With HSE06 hybrid DFT, we obtain for interstitial H near the interface of SiO2 on the polar faces of 4H-SiC (model 3) (2.4 Å into the amorphous SiO2 from interface 2, the C face, (000-1), of 4H-SiC against SiO2, bonded to 1 O at charge +1, bonded to 1 O at charge -1) (remark: one site in one model; includes a wider rearrangement of the stack; its rebonding leaves an atom further out short of a bond; involves a charge that breaks a bond of the interface's own; the H stays a proton, with its electrons on the stack's own atoms; its depth differs with its charge; this method missed its lab check) an ε(+1/0) − E_VBM, 4H-SiC of 1.05 eV, an ε(+1/0) relative to the conduction band minimum of 4H-SiC, measured downward of 2.09 eV, a thermodynamic transition level ε(+1/0) relative to the valence band maximum of amorphous SiO2 of 3.62 eV and an energy from the +1/0 transition level up to the amorphous SiO2 CBM of 3.86 eV.